MoW₂O₉ (No. 65) | PBEsol (remark: doubtful: the gap is so narrow that the bands may be inverted) | hole effective mass (harmonic mean over directions) 1.839 mₑ
ordered Mg₀.₅Cd₀.₂₅Zn₀.₂₅O (No. 6), +3.38% shear strain between [001] and [010] | PBEsol (remark: doubtful) | hole effective mass (harmonic mean over directions) 0.731 mₑ
ordered CdSe₀.₂₅Te₀.₇₅ (No. 25), -4.5% biaxial strain in the (100) plane, other dimensions held | r²SCAN+rVV10 | hole effective mass (harmonic mean over directions) 0.227 mₑ
ordered W₀.₇₅Mo₀.₂₅Se₂ (No. 187), +1% uniaxial strain along [11-20] | r²SCAN+rVV10 | hole effective mass (harmonic mean over directions) 0.868 mₑ